## clean Cu(111) single-crystal surface, ordered monolayer of the phosphonic acid C12H27O3P (R-PO(OH)2 → RPO3H* + ½ H2, R = dodecyl), 3.64 molecules per nm², 1 per cell
optB88-vdW on rev-vdW-DF2 geometries results
remark: not checked against measurements; noisy by about 0.05 eV
φ (uncoated substrate): 5.08 eV

## one adsorbed Ni atom on an Al(111) substrate
transition-state theory on PBEsol with r²SCAN+rVV10's prefactor results
remark: the same calculation in r2SCAN+rVV10 missed its lab check on barriers; the prefactor is assumed, and may be tenfold off
rate constant k_ex(25 °C) per path for exchange with a surface atom: 1.3e+09 s⁻¹
rate constant k_ex(100 °C) per path for exchange with a surface atom: 6.2e+09 s⁻¹
rate constant k_ex(250 °C) per path for exchange with a surface atom: 3.6e+10 s⁻¹
rate constant k_ex(400 °C) per path for exchange with a surface atom: 9.7e+10 s⁻¹

## amorphous Si₂N₂O (1.7 NH₂/nm², 3.4 OH/nm², 3.4 NH/nm²), (dimethylamino)trimethylsilane adsorbed, 1.18 nm² cell, gas at 10 Pa
transition-state theory on optB88-vdW//r²SCAN+rVV10 results
remark: not checked against measurements; one patch of a glass that a learned potential made; the slab has a lower form
log10(equilibrium coverage) of the molecularly adsorbed species at 250 °C, as a fraction of sites and with reactions neglected: -5.7

## aqueous [InF2(H2O)4]⁺, octahedral, singlet
ωB97M-V/SMD//B3LYP-D4 with 12 explicit outer waters results
net IAO charge on the outer-sphere waters: 0.46 e

## amorphous InGaZnO₄ quenched at 270 K/ps, O atom (bonded to 1 In and 2 Ga; 3.02 Å from the defect) at interstitial H (charge -1; as H on metal; nearest metals Zn at 1.7 Å, In at 1.9 Å, Ga at 2.9 Å, In at 3.1 Å and Ga at 3.5 Å)
r²SCAN results
remark: such values missed their lab check; a learned potential made the glass; usually not the lowest form at this charge; includes a lasting rearrangement of the glass
C_Q(¹⁷O): 6.37 MHz
quadrupolar asymmetry parameter η_Q: 0.46

## gas-phase dissociation MoMeF2⁺ → MoF2⁺ + CH3
ωB97M-V//ωB97X-D3(BJ) results
remark: not checked against measurements
fragmentation energy at 0 K: 2.83 eV

## hafnium orthosilicate (space group I4₁/amd), Si antisite on the Hf site, in its lowest form at each charge
HSE06 results
remark: the supercell may bias an open shell's anisotropy; it may have changed its form; not checked against measurements
(0/-1) charge transition level above the VBM at -1.5% hydrostatic volume change: 5.467 eV
CTL (0/-1) referenced to the valence band edge, +2% in-plane biaxial strain on (001): 4.390 eV

## clean Si0.25Ge0.75(001)-2×1, band of the Si-H stretch of SiH3 bonded to Si (the lower in wavenumber of 2 such; one mode per cell) at the reacting site after the step Si2H6(g) → Si2H5* + H* (at the two atoms of one dimer (bare Si and bare Si)), 2.5 nm² cell
r²SCAN+rVV10 results
remark: the product may have lower forms
wave number (harmonic): 1981 cm-1
anharmonic frequency (Morse estimate): 1879 cm-1
harmonic frequency with H replaced by D: 1423 cm-1

## dissociation of H from adsorbed SiH₃OC(CH₃)(CHC(CH₃)(O)), leaving SiH₂OC(CH₃)(CHC(CH₃)(O))* with H* also adsorbed, at Ir(211)
harmonic transition-state theory on RPBE//rev-vdW-DF2 results
remark: a lower, chelated state may have been missed; it probably has a faster way to split; the saddle is mainly another motion than the bond's breaking
log10 of the rate constant of the forward reaction in s⁻¹ at 200 °C: 8.7
log10 of the rate constant of the forward reaction in s⁻¹ at 300 °C: 9.3
log10 of the rate constant of the forward reaction in s⁻¹ at 400 °C: 9.7

## rutile cell of 8 TiO₂ formula units with 1 Ti replaced with Al and 1 H inserted interstitially, lowest arrangement found, (110) film clamped to the lattice of IrO2, space group P1, the ideal rutile cell's axes a ≤ b
LDA results
remark: not checked against measurements; undoped rutile TiO2 comes out much too soft; includes local shifts around the defects
mean Ti polar displacement ⟨u_a⟩: 0.015 Å
mean Ti polar displacement ⟨u_b⟩: 0.028 Å
site-averaged Ti polar displacement δ_c: 0.185 Å

## 5-layer stack of MoS2 in AbA BcB CbC BcB CbC stacking, sites lettered from the bottom, anions in capitals
r²SCAN+rVV10 results
remark: not checked against measurements
site-averaged electrostatic potential difference φ_5 − φ_4 (layers indexed bottom to top): -7.5 mV
interlayer charge transfer (electrons moving from layer 4 up to layer 5): 0.07 ×10¹² cm⁻²

## Sn-doped GaAs (F-43m, 3.4×10²⁰ cm⁻³, 1.56% of Ga sites substituted), periodic array of neutral dopants, at the undoped r2SCAN lattice, no spin-orbit coupling
LAK on r²SCAN geometries results
remark: not checked against measurements
Fermi-surface band velocity as a fraction of the undoped band's, corrected for folding by the dopant superlattice: 0.98
Bloch character of the unfolded band at the Fermi energy: 98 %
Sn-projected weight of the band at E_F: 9.0 %
wavefunction weight of the undoped band on the replaced atom at k_F: 0.9 %